InGaZnO4 (space group P2/m), N on O's site next to a vacancy of In, Ga and Zn ordered in rows, charge 0, spin 1, on the In site with 6 O at a mean 2.19 Å and the O site with 1 Ga and 3 In at a mean 2.15 Å, about C1 symmetry by HSE06 (remark: such values missed their lab check; not corrected for spin contamination; values under 150 MHz may be the supercell's) → spin-spin contribution to the zero-field splitting D 34153 MHz, magnitude of the zero-field splitting parameter E (spin-spin contribution only) 111 MHz
an isolated pair of neutral V and Pb atoms, lowest electronic state found, relative to the separate atoms by scalar-relativistic LDA (remark: not checked against measurements) → interatomic potential at 0.3 Å 10459.1 eV, interatomic potential at 0.35 Å 6973.3 eV, interatomic potential at 0.4 Å 4763.3 eV, interatomic potential at 0.45 Å 3366.3 eV, interatomic potential at 0.5 Å 2449.3 eV, interatomic potential at 0.6 Å 1353.6 eV